Simulation summary

RPBE//rev-vdW-DF2 predicts that the reaction TiCpCl3* → Ti(cyclo[CCHCHCHCH])Cl3* + H* on Si-terminated C54-TiSi2(111) precovered with 8.8 Si per nm² (1.36 nm² cell) (remark: the barrier may be far too high, as the top wasn't joined to the reactant; no saddle, as the path falls straight to the products) has an energy of the proposed path's top relative to the gas-phase reactant of 1.70 eV.